Computed values

hexagonal Li2In intermetallic in P6/mmm / DFT-r2SCAN (remark: metallic, and in good metals electrons carry most of the heat) / Debye average elastic wave velocity (vm) 2.85 km s⁻¹ / maximum speed of sound in any direction 5.19 km s⁻¹ / lowest elastic wave velocity along any direction 2.42 km s⁻¹ / polycrystalline acoustic impedance 16.0 MRayl / κ_min (Cahill, 300 K) 0.70 W/(m K)
triclinic CrZr31O15N33 in P1 / DFT-r2SCAN / Debye average elastic wave velocity (vm) 4.55 km s⁻¹ / maximum speed of sound in any direction 7.81 km s⁻¹ / lowest elastic wave velocity along any direction 3.80 km s⁻¹ / polycrystalline acoustic impedance 43.5 MRayl / κ_min (Cahill, 300 K) 1.25 W/(m K)
CaBe2As2 in P-3m1 / r²SCAN+rVV10 / Debye average elastic wave velocity (vm) 4.10 km s⁻¹ / maximum speed of sound in any direction 6.66 km s⁻¹ / lowest elastic wave velocity along any direction 3.12 km s⁻¹ / polycrystalline acoustic impedance 24.4 MRayl / κ_min (Cahill, 300 K) 0.98 W/(m K)